DFT results

- CaMnO2 (P4/mmm), parallel magnetic moments: r²SCAN net magnetic moment μ 0.90 μB per atom
- Pt2Ni9Ge (P4/mmm): r2SCAN+rVV10 net magnetic moment μ 0.51 μB per atom
- Ca3GdNP2 (Immm): optPBE-vdW net magnetic moment μ 1.00 μB per atom
- LaCuF6 (R-3): sX-LDA net magnetic moment μ 0.25 μB per atom